aluminum-doped HfO2 in the polar Pca2_1 phase, Al on 6.25% of cation sites with compensating V_O on 1.56% of O sites, clamped to the polar phase's (111) plane at 0% biaxial strain, in its own lowest orientation, one quasi-random Hf30Al2O63 cell by LDA (remark: not checked against measurements) -> shortest edge length of the pseudo-cubic unit cell 4.961 angstrom, intermediate pseudocubic lattice parameter 4.976 angstrom, length of the longest pseudocubic cell edge 5.167 angstrom
Ce:Hf0.5Zr0.5O2 in the antipolar Pbca phase, 9.38 cation% Ce, stress-free, one quasi-random Zr15Hf14Ce3O64 cell by r²SCAN+rVV10 -> shortest edge length of the pseudo-cubic unit cell 5.057 angstrom, intermediate pseudocubic lattice parameter 5.110 angstrom, length of the longest pseudocubic cell edge 5.265 angstrom
monoclinic (P21/c) ZrO2 with Sc on 6.25% of the cation sites and compensating vacancies on 1.56% of the O sites, clamped to the polar phase's (001) plane at +1% biaxial strain, in its own lowest orientation, one quasi-random Zr30Sc2O63 cell by PBEsol (remark: not checked against measurements) -> shortest edge length of the pseudo-cubic unit cell 5.100 angstrom, intermediate pseudocubic lattice parameter 5.249 angstrom, length of the longest pseudocubic cell edge 5.299 angstrom
antipolar o-ZrO2 (Pbca) with 6.25% of cation sites occupied by Lu and 6.25% by Nb, stress-free, one quasi-random Zr28Lu2Nb2O64 cell by PBEsol (remark: not checked against measurements) -> shortest edge length of the pseudo-cubic unit cell 5.021 angstrom, intermediate pseudocubic lattice parameter 5.073 angstrom, length of the longest pseudocubic cell edge 5.246 angstrom
Si-doped t-ZrO2 (P42/nmc, 6.25% Si on cation sites), clamped to the polar phase's (001) plane at +1% biaxial strain, in its own lowest orientation, one quasi-random Zr30Si2O64 cell by r²SCAN+rVV10 (remark: not checked against measurements; the tetragonal cell is distorted, and is tetragonal only on average) -> shortest edge length of the pseudo-cubic unit cell 5.031 angstrom, intermediate pseudocubic lattice parameter 5.099 angstrom, length of the longest pseudocubic cell edge 5.359 angstrom
antipolar o-phase of HfO2 with space group P 2_1/b 2_1/c 2_1/a (Pbca), clamped to the polar phase's (001) plane at -2% biaxial strain, in its own lowest orientation by PBEsol (remark: not checked against measurements) -> shortest edge length of the pseudo-cubic unit cell 4.917 angstrom, intermediate pseudocubic lattice parameter 5.124 angstrom, length of the longest pseudocubic cell edge 5.223 angstrom
Ge-doped t-ZrO2 (P42/nmc, 6.25% Ge on cation sites), clamped to the polar phase's (001) plane at +3% biaxial strain, in its own lowest orientation, one quasi-random Zr30Ge2O64 cell by r²SCAN+rVV10 (remark: not checked against measurements; the tetragonal cell is distorted, and is tetragonal only on average) -> shortest edge length of the pseudo-cubic unit cell 5.070 angstrom, intermediate pseudocubic lattice parameter 5.193 angstrom, length of the longest pseudocubic cell edge 5.455 angstrom
tetragonal (P42/nmc) phase of Hf0.5Zr0.5O2 doped with Ga on 6.25% of cation sites, with 1.56% of the O sites vacant for charge compensation, clamped to the polar phase's (111) plane at -3% biaxial strain, in its own lowest orientation, one quasi-random Hf15Zr15Ga2O63 cell by LDA (remark: not checked against measurements; the tetragonal cell is distorted, and is tetragonal only on average) -> shortest edge length of the pseudo-cubic unit cell 5.026 angstrom, intermediate pseudocubic lattice parameter 5.039 angstrom, length of the longest pseudocubic cell edge 5.183 angstrom